4H-CSi, carbon-site aluminum, 4H polytype, charge +4, Cs symmetry | HSE06 at r2SCAN's lattice | length of the shortest Al–C bond at the defect center in a supercell of 96 lattice sites with single-k-point sampling 1.990 Å
pristine rhodium (111) substrate, Al atom (bonded to C and Cl, and to 3 Rh of the surface) of intact adsorbed AlMe2Cl, coverage 1.01 per nm² | r2SCAN+rVV10 (remark: partly dissociated, with a bond stretched by over 18%; at best metastable, as a reacted form is lower) | d(Al–C) 1.95 Å | d(Al–Cl) 2.28 Å | closest Al–Rh contact distance to the surface 2.46 Å | d_max(Al–Rh_surf) 2.81 Å | height relative to the topmost heavy atom of the surface before adsorption 2.1 Å
hydroxylated MgO(111), with 13.1 bridging OH per nm², Al atom (bonded to 3 C, and to O of the surface) of intact adsorbed AlMe3, coverage 1.09 per nm² | r2SCAN+rVV10 | d(Al–C) 2.00 Å | Al(adsorbate)-O(surface) bond distance 1.90 Å | height relative to the topmost heavy atom of the surface before adsorption 2.2 Å
α-cristobalite SiO₂(101) surface with 4.9 Si-CH₃ groups per nm², Al atom (bonded to 2 C and Cl, and to O of the surface) of intact adsorbed AlMe2Cl, coverage 0.61 per nm² | r2SCAN+rVV10 | d(Al–C) 1.96 Å | d(Al–Cl) 2.15 Å | Al(adsorbate)-O(surface) bond distance 2.08 Å | height relative to the topmost heavy atom of the surface before adsorption 0.5 Å
clean (100) surface of silicon with p(2×2) ordering of buckled dimers, Al atom (in CH3AlCl; bonded to C and Cl, and to 2 Si of the surface) of reacted AlMe2Cl (split into CH3AlCl (on Si) and CH3 (on Si)), coverage 0.85 per nm² | r2SCAN+rVV10 (remark: other products may be lower) | d(Al–C) 1.95 Å | d(Al–Cl) 2.13 Å | closest Al–Si contact distance to the surface 2.55 Å | d_max(Al–Si_surf) 2.65 Å | height relative to the topmost heavy atom of the surface before adsorption 1.6 Å
uncovered (100) face of Si₀.₅Ge₀.₅, reconstructed into asymmetric dimers with primitive (2×2) periodicity, Al atom (in C4H10Al; bonded to 2 C, and to Ge of the surface) of reacted AlEt3 (split into C4H10Al (on Ge) and C2H5 (on Si)), coverage 0.82 per nm² | r2SCAN+rVV10 (remark: one random arrangement of the alloy; other products may be lower) | d(Al–C) 1.96 Å | Al(adsorbate)-Ge(surface) bond distance 2.45 Å | height relative to the topmost heavy atom of the surface before adsorption 1.5 Å
pristine ruthenium (0001) substrate, Al atom (bonded to 2 C and Cl, and to 3 Ru of the surface) of intact adsorbed AlMe2Cl, coverage 0.99 per nm² | r2SCAN+rVV10 (remark: at best metastable, as a reacted form is lower) | d(Al–C) 2.00 Å | d(Al–Cl) 2.23 Å | closest Al–Ru contact distance to the surface 2.51 Å | d_max(Al–Ru_surf) 2.62 Å | height relative to the topmost heavy atom of the surface before adsorption 2.0 Å
TiN(111), with a full layer of O in the places of the next N, and H on one O in three, Al atom (bonded to 2 C and Cl, and to O of the surface) of intact adsorbed AlMe2Cl, coverage 1.08 per nm² | r2SCAN+rVV10 (remark: an idealized termination) | d(Al–C) 1.97 Å | d(Al–Cl) 2.22 Å | Al(adsorbate)-O(surface) bond distance 1.87 Å | height relative to the topmost heavy atom of the surface before adsorption 1.9 Å
bare Mo(110), Al atom (in CH3Al; bonded to C, and to 4 Mo of the surface) of reacted AlHMe2 (split into CH3Al (on Mo), H (on Mo) and CH3 (on Mo)), coverage 0.89 per nm² | r2SCAN+rVV10 (remark: other products may be lower) | d(Al–C) 1.95 Å | closest Al–Mo contact distance to the surface 2.64 Å | d_max(Al–Mo_surf) 3.01 Å | height relative to the topmost heavy atom of the surface before adsorption 2.1 Å
amorphous Al₂O₃ surface with OH at an areal density of 7.2 nm⁻², Al atom (bonded to C and 2 Cl, and to O of the surface) of intact adsorbed AlMeCl2, coverage 0.90 per nm² | r2SCAN+rVV10 (remark: one small patch, and a learned potential made the glass; the surface is metastable, as it has a lower form) | d(Al–C) 1.93 Å | min. Al-Cl bond distance 2.18 Å | d_max(Al–Cl) 2.19 Å | Al(adsorbate)-O(surface) bond distance 1.82 Å | height relative to the topmost heavy atom of the surface before adsorption 0.9 Å